DFT results

Task: estimate the DFT (r2SCAN) result for an Al1 Cl4 Li1(010) slab (No. 14) (top layer Li, then Cl, from the bulk band edges).
Answer: ionization potential 8.3 eV